(11-22) GB in Ru interstitially doped with C at positions 2 and 3 by r²SCAN (VASP, on a learned potential's structure, grain ang: 14, mesh ang: 32, relaxed ang: 10) → segregation energy per defect -0.96 eV, grain boundary formation energy -0.5 J/m²
(11-23) grain boundary in ruthenium doped interstitially with sulfur at position 2 by HSE06 (our DFT code, on a learned potential's structure, coarse mesh) → segregation energy per defect -2.58 eV
C-segregated Σ5(210) GB of Cu (2-fold cell, interstitial position 3) by r²SCAN (VASP, on a learned potential's structure, cutoff ev: 450, mesh ang: 45) → segregation energy per defect -0.89 eV, grain boundary formation energy 0.51 J/m²
O-segregated Σ5(310) GB of Mo (2-fold cell, interstitial position 1) by HSE06 (VASP, on a learned potential's structure, coarse mesh) → segregation energy per defect -2.37 eV, grain boundary formation energy 0.8 J/m²